Simulation summary

formula  space group  system  method  highest spin moment of any atom [μ_B]
MnZn3Te4  P-42m  +1.6% biaxial strain in the (110) plane  LDA  4.674